Computed values

[r2SCAN+rVV10] Hg4MgTe5 (I-4m2), I interstitial (I_i) (remark: may include the filling of a band, with the framework broken): binding energy E_b of one inserted I atom = -1.17 eV